Computed values

r2SCAN+D3(BJ) predicts that a freestanding sheet of HfZr2TaS8 in #3 (1L) has a vacuum work function of 5.31 eV.

GGA-PBEsol gives Pb substituting for Bi (site 1 of 2) in a sheet of Bi2InSbTe6 (1 in 4) (remark: doubtful) a vacuum work function of 4.99 eV.

r2SCAN+D3(BJ) predicts that the ordered Zr0.25Ti0.75N (0 1 0) surface in #12 (4.6 Å slab) has a vacuum work function of 2.94 eV.

GGA-PBEsol predicts that the RhPbBi (0 1 0) surface in #46 (6.7 Å slab) has a vacuum work function of 3.86 eV.